Within TASK, an N dangling bond (backed by two Si) near the interface of SiO2 on Si3N4 (model 2) (5.1 Å into the amorphous Si3N4 from interface 1) (remark: one site in one model; the glass itself may hold the carrier; the same calculation in HSE06 missed its lab check) is found to have a defect level (0/-1) above EV of a-Si₃N₄ of 0.46 eV.